With HSE06 on r2SCAN geometries, we obtain for an O atom (bonded to 2 In and 1 Ga; 3.22 Å from the defect) at an O vacancy (charge 0; the missing O was bonded to 2 In and 1 Zn; nearest metals Zn at 1.6 Å, In at 1.9 Å, In at 1.9 Å, Ga at 3.3 Å and Zn at 3.6 Å) in amorphous InGaZnO4 (cooled at 3 K/ps) (remark: such values missed their lab check; a learned potential made the glass) a ¹⁷O quadrupolar coupling constant C_Q of 6.01 MHz.
Calculations on an O atom (bonded to 3 In and 1 Ga; 2.91 Å from the defect) at interstitial H (charge -1; as a hydroxyl; nearest metals Zn at 2.4 Å, Ga at 2.9 Å, In at 2.9 Å, In at 2.9 Å and In at 3.0 Å) in amorphous InGaZnO_x (In/Ga/Zn molar ratio 2/1/1) with r2SCAN (remark: such values missed their lab check; a learned potential made the glass; it may ionize in a larger cell; metals trap two of the electrons, and in HSE06 such forms are almost never as stable as charge +1) yield a ¹⁷O quadrupolar coupling constant C_Q of 1.82 MHz and a quadrupolar asymmetry of 0.88.
With HSE06 on r2SCAN geometries, we obtain for an O atom (bonded to 1 In and 2 Ga; to 2 In and 2 Ga without the defect; 2.98 Å from the defect) at interstitial H (charge -1; as H on metal; nearest metals In at 1.9 Å, In at 2.3 Å, In at 2.7 Å, In at 3.2 Å and Ga at 3.4 Å) in amorphous In-Ga mixed oxide with a molar In-to-Ga ratio of 1:1 (remark: such values missed their lab check; a learned potential made the glass; usually not the lowest form at this charge) a ¹⁷O quadrupolar coupling constant C_Q of 4.14 MHz.
With LAK on r2SCAN geometries, we obtain for an O atom (bonded to 2 In and 2 Ga; 3.96 Å from the defect) at an O vacancy holding one H (charge +1; as H on metal; the missing O was bonded to 3 In and 1 Ga; nearest metals In at 2.1 Å, Ga at 2.2 Å, In at 2.3 Å, In at 2.7 Å and Zn at 3.0 Å) in amorphous In-Ga-Zn oxide (In:Ga:Zn = 4:1:1) (remark: such values missed their lab check; a learned potential made the glass) a ¹⁷O quadrupolar coupling constant C_Q of 3.79 MHz.
Calculations on an O atom (bonded to 1 In, 1 Ga and 1 Zn at 1.79 to 2.05 Å) in amorphous InGaZnO_x (In/Ga/Zn molar ratio 4/2/3) (quenched sample no. 2, free of defects) with r2SCAN with semicore states (remark: such values missed their lab check; a learned potential made the glass; the sign means little, as η is near 1) yield a ¹⁷O quadrupolar coupling constant C_Q of -3.54 MHz.
Calculations on an O atom (bonded to 4 In; 2.67 Å from the defect) at an O vacancy holding one H (charge +1; as H on metal; the missing O was bonded to 4 In; nearest metals In at 2.2 Å, In at 2.2 Å, In at 2.3 Å, In at 2.3 Å and In at 3.4 Å) in amorphous InGaZnO_x (In/Ga/Zn molar ratio 10/1/1) with LAK on r2SCAN geometries (remark: such values missed their lab check; a learned potential made the glass) yield a ¹⁷O quadrupolar coupling constant C_Q of -1.51 MHz.
With LAK on r2SCAN geometries, we obtain for an O atom (neighbours Zn at 1.94 Å (which has 3 O), Zn at 2.03 Å (4 O), Zn at 2.04 Å (4 O), In at 2.10 Å (5 O); 1.7 Å from the defect) at an O vacancy (charge +2; the missing O was bonded to 1 In and 3 Zn; nearest metals Zn at 2.0 Å, Zn at 2.2 Å, Zn at 2.5 Å, In at 2.6 Å and Zn at 3.4 Å) in amorphous In-Zn oxide (In:Zn = 1:1) (remark: such values missed their lab check; a learned potential made the glass) a ¹⁷O quadrupolar coupling constant C_Q of -1.99 MHz and a quadrupolar asymmetry of 0.80.
With HSE06 on r2SCAN geometries, we obtain for an O atom (bonded to 2 In and 1 Ga at 1.82 to 2.12 Å) in amorphous InGaZnO_x (In/Ga/Zn molar ratio 3/1/2) (quenched sample no. 1, free of defects) (remark: such values missed their lab check; a learned potential made the glass) a ¹⁷O quadrupolar coupling constant C_Q of 5.66 MHz.
With HSE06 on r2SCAN geometries, we obtain for an O atom (bonded to 3 In and 1 Ga; 3.75 Å from the defect) at interstitial H (charge -1; as a hydroxyl; nearest metals Zn at 2.5 Å, Zn at 2.5 Å, Zn at 2.5 Å, Ga at 3.2 Å and Ga at 3.2 Å) in amorphous In-Ga-Zn oxide (In:Ga:Zn = 1:2:1) (remark: such values missed their lab check; a learned potential made the glass; metals trap two of the electrons, and in HSE06 such forms are almost never as stable as charge +1; includes a lasting rearrangement of the glass) a ¹⁷O quadrupolar coupling constant C_Q of -3.41 MHz.
With r2SCAN, we obtain for an O atom (bonded to 1 In and 3 Zn at 1.90 to 2.37 Å) in amorphous In-Zn mixed oxide with a molar In-to-Zn ratio of 1:2 (quenched sample no. 2, free of defects) (remark: such values missed their lab check; a learned potential made the glass) a ¹⁷O quadrupolar coupling constant C_Q of -2.99 MHz and a quadrupolar asymmetry of 0.50.
Calculations on an O atom (bonded to 2 In and 1 Zn; 2.71 Å from the defect) at interstitial H (charge -1; as H on metal; nearest metals Zn at 1.7 Å, In at 1.9 Å, Zn at 2.7 Å, Ga at 2.9 Å and Zn at 3.4 Å) in amorphous InGaZnO_x (In/Ga/Zn molar ratio 1/1/2) with LAK on r2SCAN geometries (remark: such values missed their lab check; a learned potential made the glass; usually not the lowest form at this charge; includes a lasting rearrangement of the glass) yield a ¹⁷O quadrupolar coupling constant C_Q of 4.56 MHz.
Calculations on an O atom (bonded to 2 In and 2 Zn; 2.11 Å from the defect) at an O vacancy holding two H (charge +2; as one H on metal and a hydroxyl; the missing O was bonded to 3 In and 1 Zn; nearest metals Zn at 2.1 Å, In at 2.1 Å, In at 2.2 Å, In at 2.7 Å and Zn at 2.8 Å) in amorphous In-Zn mixed oxide with a molar In-to-Zn ratio of 1:3 with LAK on r2SCAN geometries (remark: such values missed their lab check; a learned potential made the glass) yield a ¹⁷O quadrupolar coupling constant C_Q of 2.47 MHz.
Calculations on an O atom (bonded to 4 In at 2.18 to 2.29 Å) in amorphous InGaZnO_x (In/Ga/Zn molar ratio 3/1/1) (quenched sample no. 1, free of defects) with HSE06 on r2SCAN geometries (remark: such values missed their lab check; a learned potential made the glass; the sign means little, as η is near 1) yield a ¹⁷O quadrupolar coupling constant C_Q of -2.56 MHz.